Simulation summary

* (110)-oriented zincblende ZnO surface: the study of adsorption in HSE06 (starting from r2SCAN's structures) adsorption energy E$_{ads}$ of OH calculated with the HSE06 hybrid functional 1.71 eV